hexagonal HgPbSSe [P6₃mc, no. 186] by WC (remark: doubtful: it includes the strain energy of another functional's geometry) → enthalpy of formation -0.19 eV per atom
monoclinic Mo₂W₂Se₇S [Cm, no. 8] by vdW-DF2 → volume per atom 23.0 Å³/atom
CaSn2O5 [C2/c] by r²SCAN+D3(BJ)-ATM → softest optical mode frequency at q = 0 (negative if unstable) -75.10 cm-1, average high-frequency dielectric constant 3.742, directionally averaged long-wavelength refractive index 1.934
orthorhombic Mo₂CuNi [Pmm2, no. 25] by HSE06 → calculated band-gap energy 0.00 eV